Calculated properties

At the r2SCAN level, the point defect Os_Hf in monoclinic hafnia (total spin moment of 3 μB in the +1 charge state and 2 μB in the 0 charge state) shows a generalised configuration coordinate offset ΔQ between the +1 and 0 charge states of 1.56 amu^½ Å and a maximum atomic displacement between charge states +1 and 0 of 0.13 Å.

According to HISS, the point defect B_Si in beta-silicon nitride (space group P6_3/m, #176) (total spin moment of 1 μB in the 0 charge state and 0 μB in the -1 charge state) has a generalised configuration coordinate offset ΔQ between the 0 and -1 charge states of 1.32 amu^½ Å and a maximum atomic displacement between charge states 0 and -1 of 0.18 Å.

According to HSE06, the point defect Mn_i in silicon (Si) (total spin moment of 4 μB in the +1 charge state and 3 μB in the 0 charge state) has a generalised configuration coordinate offset ΔQ between the +1 and 0 charge states of 1.04 amu^½ Å and a maximum atomic displacement between charge states +1 and 0 of 0.07 Å.

According to HSE06, a C_O-H_i pair in alpha-quartz silica (total spin moment of 1 μB in the 0 charge state and 0 μB in the -1 charge state) has a generalised configuration coordinate offset ΔQ between the 0 and -1 charge states of 1.67 amu^½ Å and a maximum atomic displacement between charge states 0 and -1 of 0.14 Å.

At the DD-r²SCAN level, the point defect Ta_Ga in gallium nitride (GaN) (total spin moment of 0 μB in the +2 charge state and 1 μB in the +1 charge state) shows a generalised configuration coordinate offset ΔQ between the +2 and +1 charge states of 1.71 amu^½ Å and a maximum atomic displacement between charge states +2 and +1 of 0.10 Å.

At the DD-r²SCAN level, the point defect Mo_Si in 4H-silicon carbide (k configuration on the Si sublattice, M(q = +1) = 1 μ_B, M(q = 0) = 2 μ_B) shows a generalised configuration coordinate offset ΔQ between the +1 and 0 charge states of 0.61 amu^½ Å and a maximum atomic displacement between charge states +1 and 0 of 0.06 Å.